Computed values

HgBa$_{2}$AsP [Cmc2$_{1}$, No. 36] | GGA-PBEsol | energy of mixing ΔE$_{mix}$ (reference states: Ba$_{2}$HgAs$_{2}$ and Ba$_{2}$HgP$_{2}$, both in space group Cmc21): -6.131 meV/atom